First-principles data

| formula | case | functional | length of the new Si-Si bond in the product [Å] | length of the new H-Si bond in the product [Å] |
|---|---|---|---|---|
| bare silicon (001) wafer surface, 2×1 reconstructed | reaction SiH4(g) → SiH3* + H* (dissociative adsorption) at the two atoms of one dimer (bare Si and bare Si), 2.36 nm² cell | r2SCAN+rVV10 | 2.35 | 1.49 |